Zr$_{2}$Se$_{3}$S$_{3}$ [Pm] by r2SCAN+rVV10 => magnetization M 0.00 μ_B/atom
Ag2Cu2TiS4 [I-42m] by r2SCAN+rVV10 => magnetization M 0.00 μ_B/atom
ZnAlBS$_{4}$ [I-4] by r2SCAN+rVV10 => magnetization M 0.00 μ_B/atom
Pd-Pt compound PdPt$_{4}$ [Immm] by r2SCAN (remark: the magnetic order is undecided) => magnetization M 0.27 μ_B/atom
BaY$_{3}$F$_{11}$ (barium yttrium fluoride) [P-1] by r2SCAN => magnetization M 0.00 μ_B/atom
La3RhSe2 [C2/m] by r2SCAN => magnetization M 0.00 μ_B/atom
BaY$_{2}$ZnO$_{5}$ (barium yttrium zinc oxide) [I4/mcm] by r2SCAN => magnetization M 0.00 μ_B/atom
AgAl$_{5}$S$_{8}$ (silver aluminum sulfide) [P-4] by r2SCAN => magnetization M 0.00 μ_B/atom